First-principles data

## orthorhombic MgSn2O3 (space group Pnma, orthorhombic), Sb on the Sn site, Wyckoff position 4c at (0.36, 0.25, 0.83), growth conditions giving the defect its lowest formation energy
r2SCAN with HSE06 band edges results
formation energy with Fermi level at valence band top (charge +1): 0.24 eV